Task: estimate the DFT-r2SCAN result for FePt3O8 (space group P63mc) (at 300 K).
Answer: lattice thermal conductivity within one 100 nm grain (a) 11 W/(m K), lattice thermal conductivity within one 100 nm grain (b) 11 W/(m K) and lattice thermal conductivity within one 100 nm grain (c) 3.5 W/(m K)

Q: What does r2SCAN+rVV10 give for Pb₄AgO₄Cl (space group P4/n, no. 85) (for T = 300 K)?
A: The lattice thermal conductivity within one 100 nm grain (a) is 1.2 W/(m K), the lattice thermal conductivity within one 100 nm grain (b) is 1.2 W/(m K) and the lattice thermal conductivity within one 100 nm grain (c) is 0.52 W/(m K).

Task: estimate the r2SCAN+rVV10 result for CaLaPS (space group R3m) (at 600 K).
Answer: lattice thermal conductivity within one 100 nm grain (a) 3.0 W/(m K), lattice thermal conductivity within one 100 nm grain (b) 3.0 W/(m K) and lattice thermal conductivity within one 100 nm grain (c) 1.5 W/(m K)

Task: estimate the DFT-r2SCAN result for rhabdophane-type SmPO₄ (space group P6₄22, no. 181) (for T = 600 K).
Answer: lattice thermal conductivity within one 100 nm grain (a) 1.6 W/(m K), lattice thermal conductivity within one 100 nm grain (b) 1.6 W/(m K) and lattice thermal conductivity within one 100 nm grain (c) 2.8 W/(m K)

Q: What does DFT-r2SCAN give for Pd₄TiZrHfAs₄ (space group Pm, no. 6) (for T = 600 K) (remark: metallic, and in good metals electrons carry most of the heat; the lattice part leaves out scattering by electrons, so may be too high)?
A: The lattice thermal conductivity within one 100 nm grain (a) is 0.95 W/(m K), the lattice thermal conductivity within one 100 nm grain (b) is 1.2 W/(m K) and the lattice thermal conductivity within one 100 nm grain (c) is 1.2 W/(m K).

Q: What does DFT-r2SCAN give for FeSeS (space group Pmn21) (at 300 K)?
A: The lattice thermal conductivity within one 100 nm grain (a) is 21 W/(m K), the lattice thermal conductivity within one 100 nm grain (b) is 14 W/(m K) and the lattice thermal conductivity within one 100 nm grain (c) is 16 W/(m K).

Task: estimate the DFT-r2SCAN result for barium yttrium zinc oxide (BaY₂ZnO₅) (space group Pnma, no. 62) (for T = 600 K).
Answer: lattice thermal conductivity within one 100 nm grain (a) 1.7 W/(m K), lattice thermal conductivity within one 100 nm grain (b) 2.1 W/(m K) and lattice thermal conductivity within one 100 nm grain (c) 1.6 W/(m K)

Q: What does r2SCAN+rVV10 give for Ba3SnO (space group Imma) (at 300 K)?
A: The lattice thermal conductivity within one 100 nm grain (a) is 0.92 W/(m K), the lattice thermal conductivity within one 100 nm grain (b) is 0.93 W/(m K) and the lattice thermal conductivity within one 100 nm grain (c) is 0.96 W/(m K).

Task: estimate the DFT-r2SCAN result for Li4Sr3Ge2N6 (space group C2/m) (at 600 K).
Answer: lattice thermal conductivity within one 100 nm grain (a) 1.5 W/(m K), lattice thermal conductivity within one 100 nm grain (b) 1.2 W/(m K) and lattice thermal conductivity within one 100 nm grain (c) 1.5 W/(m K)

Task: estimate the DFT-r2SCAN result for LaVO4 (space group P4/nbm) (at 300 K).
Answer: lattice thermal conductivity within one 100 nm grain (a) 4.6 W/(m K), lattice thermal conductivity within one 100 nm grain (b) 4.6 W/(m K) and lattice thermal conductivity within one 100 nm grain (c) 4.8 W/(m K)

Task: estimate the DFT-r2SCAN result for MgP₂O₆ (space group C2/c, no. 15) (for T = 300 K).
Answer: lattice thermal conductivity within one 100 nm grain (a) 1.8 W/(m K), lattice thermal conductivity within one 100 nm grain (b) 1.9 W/(m K) and lattice thermal conductivity within one 100 nm grain (c) 1.7 W/(m K)

Task: estimate the r2SCAN+rVV10 result for K2SiP2 (space group Ibam) (at 300 K).
Answer: lattice thermal conductivity within one 100 nm grain (a) 1.3 W/(m K), lattice thermal conductivity within one 100 nm grain (b) 1.2 W/(m K) and lattice thermal conductivity within one 100 nm grain (c) 3.9 W/(m K)